| formula | symmetry | case | functional | result | experiment |
|---|---|---|---|---|---|
| Cs4MgGe3Cl12 | #160 | - | r²SCAN+rVV10 | theoretical density 3.51 g/cm³; E_compound − E_competing phases 25 meV atom⁻¹; E_coh 3.41 eV/atom | - |
| Rb2W4O13 | #14 | - | r2SCAN | theoretical density 6.70 g/cm³; E_compound − E_competing phases -24 meV atom⁻¹; E_coh 6.08 eV/atom | - |
| CsBrF | #123 | - | optB86b-vdW | theoretical density 4.39 g/cm³; E_compound − E_competing phases 182 meV atom⁻¹; DOS(EF) 0.20 per eV per atom | - |
| CsMo3Te3 | #176 | - | r²SCAN+rVV10 | theoretical density 6.52 g/cm³; E_coh 4.36 eV/atom | - |
| Li2CeN2 | P-3m1 | - | r2SCAN | theoretical density 5.02 g/cm³; E_compound − E_competing phases -145 meV atom⁻¹; E_coh 4.46 eV/atom | - |
| PtPI | #216 | - | r²SCAN+rVV10 | theoretical density 7.08 g/cm³; E_compound − E_competing phases 203 meV atom⁻¹; E_coh 3.99 eV/atom | - |
| YNi4Be | #187 | - | r²SCAN+rVV10 | theoretical density 7.26 g/cm³; E_coh 4.97 eV/atom; DOS(EF) 0.801 per eV per atom | - |
| Y3Th | #221 | - | r2SCAN | theoretical density 6.31 g/cm³; E_compound − E_competing phases 76 meV atom⁻¹; E_coh 4.50 eV/atom; DOS(EF) 1.28 per eV per atom | - |
| NaAgY2S4 | R-3m | - | r2SCAN | theoretical density 4.11 g/cm³; E_compound − E_competing phases 17 meV atom⁻¹; E_coh 4.84 eV/atom | - |
| BaZn4As3 | #123 | no spin | r2SCAN | theoretical density 5.96 g/cm³; E_coh 2.53 eV/atom; DOS(EF) 0.183 per eV per atom | - |
| Be7Al2S10 | #5 | - | r2SCAN | theoretical density 2.38 g/cm³; E_compound − E_competing phases 32 meV atom⁻¹; E_coh 4.53 eV/atom | - |
| ZrGe | Pnma | - | r2SCAN | theoretical density 7.23 g/cm³; E_compound − E_competing phases -27 meV atom⁻¹; E_coh 5.66 eV/atom; DOS(EF) 0.17 per eV per atom | - |
| rubidium tetrachloroplatinate(II) (Rb2PtCl4) | #123 | - | r²SCAN+rVV10 | theoretical density 3.87 g/cm³; E_compound − E_competing phases 28 meV atom⁻¹; E_coh 3.49 eV/atom | - |
| RbAu3S2 | P-3m1 | - | r²SCAN+rVV10 | theoretical density 7.76 g/cm³; E_compound − E_competing phases -2 meV atom⁻¹; E_coh 3.54 eV/atom | - |
| NaLaSn2S4 | #119 | - | r²SCAN+rVV10 | theoretical density 4.48 g/cm³; E_compound − E_competing phases 63 meV atom⁻¹; E_coh 4.32 eV/atom | - |
| NaPaKr2Cl6 | #225 | - | r²SCAN+rVV10 | theoretical density 3.43 g/cm³; E_compound − E_competing phases 20 meV atom⁻¹; E_coh 3.34 eV/atom | - |
| HfTa2Mo2Re | #123 | - | PBE | theoretical density 14.84 g/cm³; E_compound − E_competing phases 66 meV atom⁻¹; E_coh 7.39 eV/atom; DOS(EF) 0.77 per eV per atom | - |
| RbRhH3 | #221 | - | r2SCAN | theoretical density 5.68 g/cm³; E_compound − E_competing phases 261 meV atom⁻¹; E_coh 2.70 eV/atom; DOS(EF) 0.18 per eV per atom | - |
| InOBr | Pmmn | - | vdW-DF-cx | theoretical density 5.38 g/cm³; E_compound − E_competing phases 0 meV atom⁻¹ | - |
| sodium metaplumbate (Na2PbO3) | #12 | - | r2SCAN | theoretical density 6.41 g/cm³; E_compound − E_competing phases -109 meV atom⁻¹; E_coh 3.74 eV/atom | - |
| CsLuS2 | #194 | - | r²SCAN+rVV10 | theoretical density 5.67 g/cm³; E_compound − E_competing phases -88 meV atom⁻¹; E_coh 5.00 eV/atom | - |
| Nb2CN | #141 | - | r2SCAN | theoretical density 7.97 g/cm³; E_compound − E_competing phases 90 meV atom⁻¹; E_coh 7.22 eV/atom; DOS(EF) 0.43 per eV per atom | - |
| defect stannite zinc indium selenide | - | - | r²SCAN+rVV10 | theoretical density 5.39 g/cm³; E_coh 3.28 eV/atom | ZnIn2Se4 (defect chalcopyrite, I-4): density = 5.44 g/cm³ |
| NbO(AsO4) | #85 | - | r2SCAN | theoretical density 4.68 g/cm³; E_compound − E_competing phases -49 meV atom⁻¹; E_coh 5.47 eV/atom | - |